Computed values

tetrataenite (NiFe), started as Cmmm by MEAM (force field) → energy relative to the P-6m2 structure -53.16 meV/atom
2H-SiC, started as wurtzite by PET-MAD-S 1.6 (machine-learned potential) (remark: doubtful: it includes the strain energy of another functional's geometry) → energy relative to the P-6m2 structure -509.1 meV/atom
InGaN2 in Pna21 by PBEsol → energy relative to the P-6m2 structure -298.1 meV/atom
monoclinic InSe in C2/m by r²SCAN (remark: doubtful: it includes the strain energy of another functional's geometry) → energy relative to the P-6m2 structure 39.11 meV/atom
SrCaO2 in Pnma by PBE (remark: doubtful: it includes the strain energy of another functional's geometry) → energy relative to the P-6m2 structure -33.66 meV/atom
w-BN in P63mc, hexagonal by PET-MAD-S 1.6 (machine-learned potential) (remark: doubtful: it includes the strain energy of another functional's geometry) → energy relative to the P-6m2 structure 72.22 meV/atom
CoCu in Pm-3m, cubic by r²SCAN (remark: doubtful: it includes the strain energy of another functional's geometry) → energy relative to the P-6m2 structure 198.6 meV/atom
wurtzite-derived BeSiN2 by PBE → energy relative to the P-6m2 structure -1086 meV/atom
SnSb in P63/mmc, hexagonal by LDA (remark: doubtful: it includes the strain energy of another functional's geometry) → energy relative to the P-6m2 structure -96.40 meV/atom
MoNbN2 in I41/amd, tetragonal by MACE-MPA-0 (machine-learned potential) → energy relative to the P-6m2 structure 131.5 meV/atom
NiAs-type NbS by rSCAN (remark: doubtful: it includes the strain energy of another functional's geometry) → energy relative to the P-6m2 structure 343.6 meV/atom
AuCu I by PBE+D3(BJ) (remark: doubtful: it includes the strain energy of another functional's geometry) → energy relative to the P-6m2 structure -99.64 meV/atom
TiV in R-3m, rhombohedral by PET-MAD-S 1.6 (machine-learned potential) → energy relative to the P-6m2 structure 3.50 meV/atom
ordered Sc0.5Al0.5N in I-42d, tetragonal by r2SCAN+rVV10 → energy relative to the P-6m2 structure -26.51 meV/atom
γ-TiCu in P4/nmm by PBEsol (remark: doubtful: it includes the strain energy of another functional's geometry) → energy relative to the P-6m2 structure -244.1 meV/atom
GaS in P63/mmc, started as wurtzite by MS2 (remark: doubtful: it includes the strain energy of another functional's geometry) → energy relative to the P-6m2 structure 363.0 meV/atom